formula & system & method & remark & result \\
\hline
indium gallium oxide (amorphous, 2 In per 1 Ga) & O atom (neighbours Ga at 2.11 Å (which has 6 O), In at 2.12 Å (5 O), In at 2.18 Å (5 O), In at 2.31 Å (4 O); 3.44 Å from the defect) at an O vacancy holding one H (charge -1; as H on metal; the missing O was bonded to 2 In and 1 Ga; nearest metals In at 1.6 Å, Ga at 1.8 Å, In at 2.2 Å, In at 3.5 Å and In at 3.5 Å) & LAK on r²SCAN geometries & such values missed their lab check; a learned potential made the glass; it may ionize in a larger cell; metals trap two of the electrons, and in HSE06 such forms are almost never as stable as charge +1 & oxygen-17 quadrupolar coupling C_Q -2.18 MHz; quadrupolar asymmetry parameter η_Q 0.84 \\
amorphous In-Ga-Zn-O (In:Ga:Zn = 1:1:2) & O atom (bonded to 1 Ga and 2 Zn; 2.87 Å from the defect) at an O vacancy (charge +2; the missing O was bonded to 1 Ga and 3 Zn; nearest metals Zn at 1.7 Å, Zn at 2.4 Å, Ga at 2.4 Å, Zn at 3.0 Å and Ga at 3.3 Å) & HSE06 on r²SCAN geometries & such values missed their lab check; a learned potential made the glass; includes a lasting rearrangement of the glass & oxygen-17 quadrupolar coupling C_Q 4.70 MHz \\
amorphous In-Ga-Zn-O (In:Ga:Zn = 10:1:1) & O atom (bonded to 2 In and 1 Ga; 3.55 Å from the defect) at an O vacancy holding one H (charge +1; as H on metal; the missing O was bonded to 1 In, 1 Ga and 1 Zn; nearest metals Ga at 1.8 Å, Zn at 2.0 Å, In at 2.2 Å, In at 3.3 Å and In at 3.7 Å) & HSE06 on r²SCAN geometries & such values missed their lab check; a learned potential made the glass; the structure isn't a minimum in HSE06; the sign means little, as η is near 1 & oxygen-17 quadrupolar coupling C_Q 3.93 MHz \\
indium gallium oxide (amorphous, 1 In per 2 Ga) & O atom (bonded to 3 Ga at 1.88 to 1.92 Å), quenched sample no. 4, free of defects & HSE06 on r²SCAN geometries & such values missed their lab check; a learned potential made the glass & oxygen-17 quadrupolar coupling C_Q 5.10 MHz \\
amorphous In-Ga-Zn-O (In:Ga:Zn = 2:1:1) & O atom (bonded to 3 Ga; 3.51 Å from the defect) at an O vacancy (charge +2; the missing O was bonded to 2 Ga and 1 Zn; nearest metals Ga at 1.8 Å, Zn at 1.9 Å, Ga at 2.7 Å, Ga at 2.7 Å and Ga at 3.4 Å) & r²SCAN & such values missed their lab check; a learned potential made the glass & oxygen-17 quadrupolar coupling C_Q 5.51 MHz; quadrupolar asymmetry parameter η_Q 0.52 \\
amorphous In-Ga-Zn-O (In:Ga:Zn = 3:1:1) & O atom (neighbours Zn at 1.88 Å (which has 4 O), In at 2.10 Å (5 O), In at 2.14 Å (6 O); 2.38 Å from the defect) at an O vacancy with one H 3.4 Å away (charge -1; as H on metal; the missing O was bonded to 2 In, 1 Ga and 1 Zn; the metals nearest to the vacant site are In at 1.9 Å, In at 1.9 Å, In at 2.5 Å, Zn at 2.5 Å and Ga at 3.3 Å) & r²SCAN & such values missed their lab check; a learned potential made the glass; metals trap two of the electrons, and in HSE06 such forms are almost never as stable as charge +1 & oxygen-17 quadrupolar coupling C_Q 5.54 MHz; quadrupolar asymmetry parameter η_Q 0.39 \\
indium gallium oxide (amorphous, 1 In per 1 Ga) & O atom (bonded to 2 In and 1 Ga; 2.78 Å from the defect) at an O vacancy (charge 0; the missing O was bonded to 3 In and 1 Ga; nearest metals Ga at 1.5 Å, In at 2.0 Å, In at 2.4 Å, In at 2.5 Å and Ga at 3.5 Å) & LAK on r²SCAN geometries & such values missed their lab check; a learned potential made the glass & oxygen-17 quadrupolar coupling C_Q 5.91 MHz \\
amorphous In-Ga-Zn-O (In:Ga:Zn = 3:2:1) & O atom (bonded to 1 In, 1 Ga and 1 Zn; 1.46 Å from the defect) at interstitial H (charge +1; as a hydroxyl; nearest metals Ga at 2.3 Å, Zn at 2.5 Å, Ga at 2.7 Å, In at 2.7 Å and Ga at 3.0 Å) & r²SCAN & such values missed their lab check; a learned potential made the glass & oxygen-17 quadrupolar coupling C_Q -3.16 MHz; quadrupolar asymmetry parameter η_Q 0.79 \\